Calculated properties

| formula | symmetry | case | theory | remark | result |
|---|---|---|---|---|---|
| amorphous In-Ga-Zn oxide (In:Ga:Zn = 2:3:1) | - | hydroxyl's O at interstitial H (charge +1) | LAK ΔSCF on r2SCAN geometries | a learned potential made the glass; without the cell's charged background, about 0.2 eV higher per unit of positive charge; some sites aren't minima in HSE06; some sites include a lasting rearrangement of the glass | O 1s core-level shift (CLS) from the mean O 1s binding energy of the defect-free film, averaged over the 9 sites with 1 In and 1 Ga nearest neighbours 1.49 eV; O 1s core-level shift (CLS) from the mean O 1s binding energy of the defect-free film, averaged over the 3 sites with 1 In and 2 Ga nearest neighbours 1.66 eV; average O 1s binding energy shift of the 4 O atoms coordinated by 1 In, 1 Ga and 1 Zn, with respect to the O average in the defect-free film 1.40 eV |
| non-crystalline Ga-Zn oxide of metal composition Ga:Zn = 2:1 | - | O atom (of a hydroxyl; neighbours Ga at 1.88 Å (which has 4 O), Ga at 1.89 Å (4 O); H at 0.998 Å; 1.0 Å from the defect) at an O vacancy holding two H (charge +2; as one H on metal and a hydroxyl; the missing O was bonded to 2 Ga and 2 Zn; nearest metals Ga at 1.9 Å, Zn at 1.9 Å, Ga at 2.4 Å, Zn at 2.5 Å and Zn at 3.3 Å) | HSE06 ΔSCF on r2SCAN geometries | a learned potential made the glass; without the cell's charged background, about 0.2 eV higher per unit of positive charge | O 1s BE shift vs. mean O BE of the defect-free film 1.84 eV |
| amorphous Al2O3 film on amorphous In3GaZn2O8 | - | O atom (bonded to 1 Zn at 1.98 Å and 3 In at 2.14 to 2.36 Å; 4.6 Å from the defect's centre; 2.5 Å into the amorphous In3GaZn2O8 from the interface) at an O vacancy (charge +2; 5.2 Å into the amorphous In3GaZn2O8 from the interface) in a stack | r2SCAN ΔSCF on HSE06 geometries | atoms' shifts narrowly missed their lab check; one small model of the interface; includes a wider rearrangement of the stack | O 1s core-level shift relative to the same atom in the defect-free structure 0.61 eV |
| non-crystalline In-Ga oxide of metal composition In:Ga = 2:1 | - | O atom (neighbours Ga at 1.88 Å (which has 4 O), In at 2.09 Å (5 O), In at 2.13 Å (5 O); 2.59 Å from the defect) at an O vacancy (charge +2; the missing O was bonded to 4 In; nearest metals In at 2.1 Å, In at 2.2 Å, In at 2.4 Å, In at 2.7 Å and In at 3.2 Å) | HSE06 ΔSCF on r2SCAN geometries | not checked against measurements; a learned potential made the glass; without the cell's charged background, about 0.2 eV higher per unit of positive charge | O 1s BE shift vs. mean O BE of the defect-free film 0.36 eV |
| interface model of monoclinic HfO2(001) on a-SiO2 | - | O atom (bonded to 2 Si at 1.63 to 1.98 Å and 1 Hf at 2.16 Å; 2.5 Å from the defect's centre; 0.7 Å into the amorphous SiO2 from the interface) at interstitial H (charge -1; 3.1 Å into the amorphous SiO2 from the interface) in a stack | r2SCAN ΔSCF on HSE06 geometries | atoms' shifts narrowly missed their lab check; one small model of the interface; includes this model's interface dipole | O 1s core-electron binding energy (CEBE) minus its mean inside the monoclinic HfO2 without the defect 0.73 eV |
| hydroxylated hexagonal La2O3(0001) with a surface OH concentration of 10.0 × 10¹⁴ cm⁻² | - | surface O atom (bonded to H and 2 La; accepting an H bond from O; 0.1 Å below the adsorbate-free surface's top heavy atom) beside reacted SiH2I2 (split into H2ISi (on O) and I (on La)), adsorbed at a surface density of 0.83 × 10¹⁴ per cm² | PBEsol ΔSCF on r2SCAN+rVV10 geometries | its lab check passed, but had no case like this; one of several forms of this termination; the surface is metastable, as it has a lower form; the substrate's O line converged slowly; other products may be lower; a little less sure, as it converged slowly | binding energy offset of the oxygen 1s photoemission peak from the substrate's own peak 2.14 eV |
| a-Al2O3 with Pt(111) top and bottom electrodes | - | O atom (bonded to 3 Al at 1.84 to 2.27 Å and 1 Pt at 2.12 Å; 2.5 Å into the amorphous Al2O3 from the electrode's outer plane) in a stack | r2SCAN ΔSCF | atoms' shifts narrowly missed their lab check; one small model of the interface; the shift's zero is unsure by a few tenths of an eV | O 1s peak shift toward higher binding energy from the average position in a-Al2O3 at 3 to 5.5 Å from the metal surface -1.07 eV |
| TiN(001)/monoclinic ZrO2(010)/TiN(001) capacitor | - | O atom (bonded to 2 Zr at 1.92 to 2.07 Å and 1 Ti at 2.07 Å; 3.3 Å from the defect's centre; 2.0 Å into the monoclinic ZrO2(010) from the electrode's outer plane) at Cl on O's site (2.3 Å into the monoclinic ZrO2(010) from the electrode's outer plane) in a stack | LAK ΔSCF on r2SCAN geometries | atoms' shifts narrowly missed their lab check; one small model of the interface; the stack has a lower, rebuilt form; includes a wider rearrangement of the stack; the stack's own moments are left out | O 1s core-level shift relative to the same atom in the defect-free structure 0.65 eV |
| alpha-quartz germanium oxide | - | Al(Ge)-V(O) associate, charge +1, atom: O with 1 Al at 1.70 Å and 1 Ge at 1.71 Å, 1.7 Å from the defect | PBEsol ΔSCF on r2SCAN geometries | such values missed their lab check | O 1s binding energy shift with respect to the pristine bulk -0.39 eV |
| am-Ga2O3 | - | O atom (of a hydroxyl; neighbours Ga at 1.96 Å (which has 5 O), Ga at 2.05 Å (6 O), Ga at 2.14 Å (5 O); H at 0.992 Å; 0.99 Å from the defect) at interstitial H (charge +1; as a hydroxyl; nearest metals Ga at 2.4 Å, Ga at 2.4 Å, Ga at 2.5 Å, Ga at 2.5 Å and Ga at 2.6 Å) | LAK ΔSCF on r2SCAN geometries | a learned potential made the glass; without the cell's charged background, about 0.2 eV higher per unit of positive charge | O 1s BE shift vs. mean O BE of the defect-free film 1.20 eV |
| amorphous Al2O3 on amorphous SiO2 | - | O atom (bonded to 3 Al at 1.80 to 1.81 Å; 2.7 Å from the defect's centre; 0.5 Å into the amorphous Al2O3 from the interface) at interstitial H (charge -1; 1.4 Å into the amorphous SiO2 from the interface) in a stack | PBEsol ΔSCF on HSE06 geometries | atoms' shifts narrowly missed their lab check; one small model of the interface | O 1s core-level shift with respect to the mean binding energy in the interior of a-Al2O3 without the defect -0.01 eV; initial-state part of ΔEB(O 1s) w.r.t. the mean EB of interior sites in amorphous Al2O3 with the defect absent -0.13 eV; screening contribution to the O 1s binding-energy shift with respect to the average inside the a-Al2O3 without the defect 0.12 eV |
| Ge(100)-(2×1), with one H on each dimer atom | - | O atom (in Cl2MoO2; bonded to Mo, and to Ge of the surface) of reacted MoO2Cl2 (inserted into a surface Ge-Ge bond), coverage 0.78 per nm² | HSE06 ΔSCF on r2SCAN+rVV10 geometries | not checked against measurements; other products may be lower; less sure, as electrons probably drifted into a level that the hole pulls down | O 1s BE shift (reference: O attached to Mo in MoO2Cl2 vapor) -2.75 eV |
| bare (001) surface of C54-TiSi2 | - | O atom (in C6MoO5; bonded to C; one of 4 alike) of reacted Mo(CO)6 (split into C6MoO5 (on Si and Ti) and O (on Si and Ti)), adsorbed at a surface density of 0.64 × 10¹⁴ per cm² | r2SCAN ΔSCF on r2SCAN+rVV10 geometries | not checked against measurements; the thin slab distorts; the surface is metastable, as it has a lower form; other products may be lower | O 1s XPS chemical shift (work function of the adsorbate-free surface added) from O bound to C in gas-phase molybdenum hexacarbonyl -3.47 eV; initial-state part of the O 1s shift (relative to O bonded to C in gaseous hexacarbonylmolybdenum, after adding the adsorbate-free surface's work function) -1.23 eV; final-state (screening) part of the O 1s shift (relative to O bonded to C in gaseous hexacarbonylmolybdenum, after adding the adsorbate-free surface's work function) -2.24 eV |
| non-crystalline Ga-Zn oxide of metal composition Ga:Zn = 1:5 | - | O atom (neighbours Zn at 1.87 Å (which has 4 O), Ga at 1.87 Å (3 O), Zn at 1.91 Å (4 O); 2.42 Å from the defect) at an O vacancy (charge 0; the missing O was bonded to 1 Ga and 3 Zn; nearest metals Ga at 1.5 Å, Zn at 1.6 Å, Zn at 2.7 Å, Zn at 2.8 Å and Zn at 3.1 Å) | LAK ΔSCF on r2SCAN geometries | not checked against measurements; a learned potential made the glass | O 1s BE shift vs. mean O BE of the defect-free film -0.31 eV |
| amorphous HfO2 film on amorphous In3GaZn2O8 | - | O atom (bonded to 2 Hf at 1.94 to 1.97 Å with an angle of 118°; 2.9 Å from the defect's centre; 6.2 Å into the amorphous HfO2 from the interface) at an O vacancy (charge 0; 5.5 Å into the amorphous HfO2 from the interface) in a stack | HSE06 ΔSCF | atoms' shifts narrowly missed their lab check; one small model of the interface | O 1s core-level shift relative to the same atom in the defect-free structure -0.01 eV |
| HfO2 on SiO2/Si(001) | - | O atom (bonded to 1 Si at 1.57 Å and 1 Hf at 1.99 Å with an angle of 127°; 2.5 Å from the defect's centre; 0.3 Å into the amorphous HfO2 from the SiO2/HfO2 interface nearest the channel's upper face) at an O vacancy (charge 0; 2.7 Å into the amorphous HfO2 from the SiO2/HfO2 interface nearest the channel's upper face) in a stack | HSE06 ΔSCF | atoms' shifts narrowly missed their lab check; one small model of the interface; includes this model's interface dipole | O 1s core-level shift relative to the mean binding energy inside the defect-free amorphous SiO2 on the channel's upper face -1.55 eV |
| HfZrO4 | Pc | Mg on Hf's site next to Si on Hf's site, polar orthorhombic phase, Hf and Zr in alternate (001) planes, charge -2, atom: O with 1 Si at 1.69 Å, 2 Zr at 2.15 to 2.33 Å and 1 Mg at 2.19 Å, 1.7 Å from the defect | r2SCAN ΔSCF | such values missed their lab check | O 1s core-level shift relative to the same site in the perfect crystal 1.06 eV; O 1s binding energy minus its site-averaged value in the defect-free lattice 0.84 eV; initial-state term of ΔEB(O 1s) (defective minus perfect crystal, same site) 0.50 eV; core-hole screening component of the oxygen 1s XPS chemical shift vs. the same crystallographic site in the defect-free crystal 0.56 eV |
| amorphous Al2O3 film on amorphous InGaZn4O7 | - | O atom (bonded to 1 H at 0.97 Å, 2 Zn at 1.99 to 2.05 Å and 1 In at 2.22 Å; bonded to the added H; 6.7 Å into the amorphous InGaZn4O7 from the other interface) at interstitial H (charge +1; 6.9 Å into the amorphous InGaZn4O7 from the interface) in a stack | r2SCAN ΔSCF on HSE06 geometries | atoms' shifts narrowly missed their lab check; one small model of the interface; atoms move off their sites | O 1s core-level shift relative to the same atom in the defect-free structure 1.93 eV |
| amorphous In-Ga oxide (In:Ga = 1:1) | - | O atom (neighbours Ga at 1.83 Å (which has 3 O), In at 2.06 Å (6 O), In at 2.10 Å (5 O); 2.4 Å from the defect) at an O vacancy holding one H (charge -1; as H on metal; the missing O was bonded to 1 In and 3 Ga; nearest metals In at 1.5 Å, Ga at 1.7 Å, Ga at 2.1 Å, Ga at 2.7 Å and Ga at 3.0 Å) | HSE06 ΔSCF on r2SCAN geometries | not checked against measurements; a learned potential made the glass; metals trap two of the electrons, and in HSE06 such forms are almost never as stable as charge +1; includes a lasting rearrangement of the glass; without the cell's charged background, about 0.2 eV higher per unit of positive charge | O 1s BE shift vs. mean O BE of the defect-free film -0.20 eV |
| amorphous Al2O3 on monolayer MoS2 | - | O atom (bonded to 3 Al at 1.81 to 1.92 Å; 2.6 Å from the defect's centre; 3.2 Å into the amorphous Al2O3 from the interface) at an O dangling bond (backed by two Al) with F in place of the O (charge 0; 2.0 Å into the amorphous Al2O3 from the interface) in a stack | PBEsol ΔSCF on HSE06+D3(BJ) geometries | atoms' shifts narrowly missed their lab check; one small model of the interface | O 1s core-level shift with respect to the mean binding energy in the interior of a-Al2O3 without the defect -0.84 eV; initial-state part of ΔEB(O 1s) w.r.t. the mean EB of interior sites in amorphous Al2O3 with the defect absent -0.84 eV; screening contribution to the O 1s binding-energy shift with respect to the average inside the a-Al2O3 without the defect 0.00 eV |
| Si(100)-(2×1) with every dimer capped by one OH and one H, the OH groups aligned on one side of the row | - | O atom (in a molecule with no bond to the surface; bonded to H and O; accepting an H bond from O, donating an H bond to O; one of 2 alike) of intact adsorbed H2O2, adsorbed at a surface density of 0.85 × 10¹⁴ per cm² | PBEsol ΔSCF on r2SCAN+rVV10 geometries | not checked against measurements; the surface is metastable, as it has a lower form; at best metastable, as a reacted form is lower; less sure, as electrons probably drifted into a level that the hole pulls down; a charge-transfer final state, so the main line may lie higher | shift in oxygen 1s binding energy from that of oxygen bonded to hydrogen and oxygen in H2O2 vapor -3.49 eV |
| amorphous In-Ga-Zn oxide (In:Ga:Zn = 3:1:1) | - | O atom (neighbours Ga at 1.82 Å (which has 4 O), In at 2.11 Å (6 O), In at 2.19 Å (5 O)), defect-free, quenched sample 7 | r2SCAN ΔSCF | not checked against measurements; a learned potential made the glass | O 1s BE shift vs. mean O BE of the defect-free film 0.60 eV |
| monoclinic ZrO2 | P21/c | Tc on Zr's site, charge +3, atom: O with 1 Tc at 1.79 Å and 2 Zr at 2.31 to 2.36 Å, 1.8 Å from the defect | HSE06 ΔSCF on r2SCAN geometries | such values missed their lab check | O 1s core-level shift relative to the same site in the perfect crystal 2.09 eV; O 1s binding energy minus its site-averaged value in the defect-free lattice 1.84 eV |
| non-crystalline In-Ga oxide of metal composition In:Ga = 1:2 | - | O atom (neighbours Ga at 1.85 Å (which has 4 O), Ga at 1.92 Å (4 O), Ga at 1.94 Å (5 O)), melt-quench model no. 6, without defects | LAK ΔSCF on r2SCAN geometries | not checked against measurements; a learned potential made the glass | O 1s BE shift vs. mean O BE of the defect-free film 0.28 eV |
| non-crystalline Ga-Zn oxide of metal composition Ga:Zn = 1:1 | - | O atom (neighbours Zn at 1.93 Å (which has 4 O), Ga at 1.94 Å (4 O), Ga at 1.96 Å (5 O); 3.5 Å from the defect) at interstitial H (charge -1; as H on metal; nearest metals Ga at 1.5 Å, Zn at 2.1 Å, Ga at 2.7 Å, Zn at 2.9 Å and Ga at 3.1 Å) | HSE06 ΔSCF on r2SCAN geometries | not checked against measurements; a learned potential made the glass; usually not the lowest form at this charge; without the cell's charged background, about 0.2 eV higher per unit of positive charge | O 1s BE shift vs. mean O BE of the defect-free film -0.71 eV |
| tetragonal SrTiO3 | I4/mcm | La on Sr's site next to a vacancy of O, charge +3, on the O site with 2 Ti at 1.96 Å and 4 Sr at 2.67 to 2.85 Å, atom: O with 2 Ti at 1.93 to 2.05 Å, 1 La at 2.63 Å and 3 Sr at 2.64 to 3.02 Å, 2.6 Å from the defect | r2SCAN ΔSCF | such values missed their lab check | O 1s core-level shift relative to the same site in the perfect crystal 0.14 eV; O 1s binding energy minus its site-averaged value in the defect-free lattice 0.13 eV; initial-state term of ΔEB(O 1s) (defective minus perfect crystal, same site) 0.16 eV; core-hole screening component of the oxygen 1s XPS chemical shift vs. the same crystallographic site in the defect-free crystal -0.02 eV |
| cubic yttrium(III) oxide | Ia-3 | Ca(Y)-V(O) associate, charge -1, on the Y site with 6 O at 2.28 Å, atom: O with 3 Y at 2.21 to 2.30 Å and 1 Ca at 2.37 Å, 2.4 Å from the defect | r2SCAN ΔSCF | such values missed their lab check | O 1s binding energy shift with respect to the pristine bulk -0.61 eV; initial-state component of the oxygen 1s XPS chemical shift, referenced to the defect-free host -0.56 eV; screening contribution to the O 1s binding-energy shift with respect to the pristine crystal -0.05 eV |
| a-In–Ga–Zn–O with cation ratio In:Ga:Zn = 5:1:6 | - | O atom (of a hydroxyl; neighbours In at 2.14 Å (which has 6 O), In at 2.40 Å (5 O); H at 0.988 Å; 0.99 Å from the defect) at an O vacancy holding two H (charge +2; as one H on metal and a hydroxyl; the missing O was bonded to 2 In and 1 Ga; nearest metals Ga at 1.8 Å, In at 2.3 Å, In at 2.4 Å, Zn at 3.4 Å and Zn at 3.7 Å) | r2SCAN ΔSCF | a learned potential made the glass; without the cell's charged background, about 0.2 eV higher per unit of positive charge | O 1s BE shift vs. mean O BE of the defect-free film 0.90 eV |
| SiO2/4H-SiC(1-100) | - | O atom (bonded to 3 Si at 1.72 to 1.84 Å; 4.8 Å from the defect's centre; 5.9 Å into the amorphous SiO2 from the other interface) at an O vacancy (charge +2; 4.6 Å into the amorphous SiO2 from the interface) in a stack | HSE06 ΔSCF | atoms' shifts narrowly missed their lab check; one small model of the interface; atoms move off their sites; not converged with the cell's size | O 1s core-level shift with respect to the mean binding energy in the interior of a-SiO2 without the defect 3.00 eV |
| amorphous Al2O3 film on amorphous InGaZnO4 | - | O atom (bonded to 1 H at 0.96 Å, 1 Zn at 2.01 Å and 2 In at 2.21 to 2.46 Å; bonded to the added H; 2.0 Å into the amorphous InGaZnO4 from the interface) at an O vacancy with added H (charge +3; 1.6 Å into the amorphous InGaZnO4 from the interface) in a stack | HSE06 ΔSCF | atoms' shifts narrowly missed their lab check; one small model of the interface; includes a wider rearrangement of the stack; an unsure alignment; atoms move off their sites; the passivant doesn't stay bonded at the defect | O 1s core-level shift with respect to the mean binding energy in the interior of a-InGaZnO4 without the defect 2.96 eV |
| bare (-111) surface of monoclinic HfO2 | - | O atom (bonded to C, and to Hf of the surface) of intact adsorbed CF3COOH, adsorbed at a surface density of 0.76 × 10¹⁴ per cm² | r2SCAN ΔSCF on r2SCAN+rVV10 geometries | not checked against measurements; at best metastable, as a reacted form is lower; a bond of the surface opens | O 1s BE shift (reference: O attached to C in CF3COOH vapor) -2.74 eV; O 1s BE shift, initial-state part (reference: O bonded to C in gas-phase CF3COOH) -0.80 eV; final-state contribution to the O 1s core-level shift relative to O bonded to C in gas-phase CF3COOH -1.94 eV |
| amorphous In-Zn oxide (In:Zn = 5:1) | - | O atom (neighbours In at 2.15 Å (which has 5 O), In at 2.19 Å (6 O), In at 2.19 Å (6 O), In at 2.38 Å (6 O); 3.39 Å from the defect) at an O vacancy holding one H (charge +1; as H on metal; the missing O was bonded to 2 In and 1 Zn; nearest metals Zn at 1.9 Å, In at 2.2 Å, In at 2.6 Å, Zn at 2.7 Å and In at 3.3 Å) | HSE06 ΔSCF on r2SCAN geometries | not checked against measurements; a learned potential made the glass; includes a lasting rearrangement of the glass; without the cell's charged background, about 0.2 eV higher per unit of positive charge | O 1s BE shift vs. mean O BE of the defect-free film -0.22 eV |